Simulation summary

Hf3CN2 (space group C2/m) by DFT (PBE) -> density of states within about 0.4 eV of the Fermi energy 0.252 states/eV per atom, total energy with respect to the C2/m configuration with 44% unlike-atom pairs -5.109 meV per atom
CrWN2 (space group P-6m2) by revPBE -> density of states within about 0.4 eV of the Fermi energy 0.718 states/eV per atom, spin polarization near E_F 42.17 %
Co9S8 (space group Fm-3m), +2.25% biaxial strain in the (001) plane by DFT (PBE) -> density of states within about 0.4 eV of the Fermi energy 0.505 states/eV per atom, strain energy E_s 9.515 meV per atom, average in-plane normal stress (+ tensile, − compressive) 4.773 GPa
ordered Hf0.25Ti0.75Si2 (space group C222), +2% biaxial strain in the (001) plane by DFT (LDA) -> density of states within about 0.4 eV of the Fermi energy 0.361 states/eV per atom, strain energy E_s 12.32 meV per atom, average in-plane normal stress (+ tensile, − compressive) 7.001 GPa
MnFeNi6 (space group P4/mmm) by DFT (PBEsol) -> density of states within about 0.4 eV of the Fermi energy 0.902 states/eV per atom, spin polarization near E_F -19.87 %, max. atomic spin moment m_s 3.182 μ_B
PdNi2 (space group Immm), spins ferromagnetic by WC -> density of states within about 0.4 eV of the Fermi energy 1.535 states/eV per atom, spin polarization near E_F -64.77 %, max. atomic spin moment m_s 0.767 μ_B
TaNbCN (space group P-6), -0.75% biaxial strain in the (11-20) plane by DFT (r2SCAN) -> density of states within about 0.4 eV of the Fermi energy 0.336 states/eV per atom
InAg3O2 (space group Cmme) by DFT (PBEsol) -> density of states within about 0.4 eV of the Fermi energy 0.143 states/eV per atom
HfWO4 (space group Pc), at 4 GPa by DFT (PBEsol) -> density of states within about 0.4 eV of the Fermi energy 0.324 states/eV per atom
CrHfCN (space group Pm), on the lattice of CrTiCN by DFT (PBE) -> density of states within about 0.4 eV of the Fermi energy 0.237 states/eV per atom, max. atomic spin moment m_s 1.771 μ_B
CsKOs4O12 (space group I-4m2) by DFT (PBEsol) -> density of states within about 0.4 eV of the Fermi energy 0.529 states/eV per atom
TiNbAs2Cl2 (space group P2/m) by DFT (PBEsol) -> density of states within about 0.4 eV of the Fermi energy 0.507 states/eV per atom
ordered Sn1.5Ge0.5C (space group Cmc21) by PBE+D3 -> density of states within about 0.4 eV of the Fermi energy 0.112 states/eV per atom
VW7N8 (space group P3m1), -0.75% uniaxial strain along [0001] by DFT (PBEsol) -> density of states within about 0.4 eV of the Fermi energy 0.416 states/eV per atom, strain energy E_s 1.012 meV per atom, σ (uniaxial, tension positive) -4.749 GPa
ordered Bi2Se0.75S0.25 (space group P3m1), +1.6% uniaxial strain along [0001] by DFT (PBE) -> density of states within about 0.4 eV of the Fermi energy 0.423 states/eV per atom, σ (uniaxial, tension positive) 0.594 GPa
Sn (space group Immm) by DFT (PBE) -> density of states within about 0.4 eV of the Fermi energy 0.558 states/eV per atom, total energy relative to the beta-tin structure 19.61 meV per atom
WMoPt3Al7 (space group P312), -4.5% biaxial strain in the (11-20) plane, other dimensions held by DFT (r2SCAN) -> density of states within about 0.4 eV of the Fermi energy 0.357 states/eV per atom, strain energy E_s 90.70 meV per atom, average in-plane normal stress (+ tensile, − compressive) -24.02 GPa
nickel (space group Fm-3m), spins alternating (001) planes by DFT (PBEsol) (remark: doubtful) -> density of states within about 0.4 eV of the Fermi energy 2.113 states/eV per atom
ordered NbS0.5Se1.5 (space group P-6m2), +1.5% biaxial strain in the (0001) plane by PBE+D3(BJ) (remark: doubtful) -> density of states within about 0.4 eV of the Fermi energy 0.716 states/eV per atom
Si6C5Ge (space group P3m1) by rVV10 (remark: doubtful) -> density of states within about 0.4 eV of the Fermi energy 0.150 states/eV per atom
Hf2CrN3 (space group C2/m), Immm order by DFT (PBEsol) -> density of states within about 0.4 eV of the Fermi energy 0.327 states/eV per atom, spin polarization near E_F -15.23 %, max. atomic spin moment m_s 2.272 μ_B, ΔE vs. C2/c order -17.67 meV per atom
Cr2WHfN4 (space group P3m1) by DFT (PBEsol) (remark: doubtful) -> density of states within about 0.4 eV of the Fermi energy 0.529 states/eV per atom
BiNbTe4 (space group P21/m), at 1 GPa by revTPSS -> density of states within about 0.4 eV of the Fermi energy 0.622 states/eV per atom
Au2CuInSn4 (space group Pmn21), at 1 GPa by DFT (LDA) -> density of states within about 0.4 eV of the Fermi energy 0.384 states/eV per atom
Nb3Te4 (space group P63/m) by rSCAN -> density of states within about 0.4 eV of the Fermi energy 0.388 states/eV per atom
HfTa4NbC6 (space group P3m1) by DFT (PBEsol) -> density of states within about 0.4 eV of the Fermi energy 0.302 states/eV per atom
Nb2WMoS8 (space group Cm), -3.6% biaxial strain in the (100) plane, other dimensions held by DFT (LDA) (remark: doubtful) -> density of states within about 0.4 eV of the Fermi energy 0.443 states/eV per atom
ordered TiGe0.25Si1.75 (space group C2), -1.2% uniaxial strain along [010] by DFT (LDA) -> density of states within about 0.4 eV of the Fermi energy 0.347 states/eV per atom
Zr4V4W3Re (space group C2/m), +2% uniaxial strain along [100], other dimensions held by DFT (PBE) (remark: doubtful) -> density of states within about 0.4 eV of the Fermi energy 0.987 states/eV per atom
Ga3B3N4P2 (space group P3m1), at 6 GPa by DFT (LDA) -> density of states within about 0.4 eV of the Fermi energy 0.269 states/eV per atom
HfTiTaN3 (space group P-3m1) by DFT (LDA) -> density of states within about 0.4 eV of the Fermi energy 0.397 states/eV per atom
MoRuN2 (space group P-3m1) by DFT (PBE) (remark: doubtful: the cells may differ in a second way, such as a distortion that only some of them made, so their differences needn't come from the stated change) -> density of states within about 0.4 eV of the Fermi energy 0.753 states/eV per atom, ΔE vs. Cmc21 order 32.71 meV per atom